Compound & Case & Functional & Remark & Lower-bound estimate of the decadic logarithm of the uptake-rate ratio of oxidised Co to HfO$_{2}$ at 150 °C & Lower-bound estimate of the decadic logarithm of the uptake-rate ratio of oxidised Co to HfO$_{2}$ at 250 °C & log10 of the oxidized-Co/HfO$_{2}$ uptake rate ratio, upper limit, at 150 °C & log10 of the oxidized-Co/HfO$_{2}$ uptake rate ratio, upper limit, at 250 °C \\
\hline
wurtzite CoO(0001) with 5.7 bridging OH per nm² (a model of cobalt's native oxide) versus amorphous HfO2 with 6.7 OH per nm² & initial uptake of tetrakis(dimethylamido)hafnium after the inhibitor butanethiol (100 Pa; a layer with a one-molecule gap in each cell wherever it stays), p$_{precursor}$ = 10 Pa & transition-state theory on rev-vdW-DF2//r²SCAN+rVV10 (no better than guessing on published processes) & this method missed its lab check on sticking probabilities; first steps on ideal surfaces, not a film's selectivity; one patch of a glass that a learned potential made; the limits are for a further step that takes 1 s or no time; this approach missed its lab check on selectivity; this method nearly closes the oxide's gap; uptake on HfO2 is rough; uptake on oxidised Co may be too low & -50.4 & -42.6 & -49.4 & -39.9 \\